Formula  System  Functional  Remark  Net spin moment of the cell [μB]  Largest spin moment on one atom [μB]
vacancy-ordered double perovskite rubidium hexachlorostannate(IV)  V(Sn)⁰ defect, 36-atom simulation cell  rSCAN  doubtful: the run may have ended in a false, metastable or unconverged electronic or spin state  4  0.649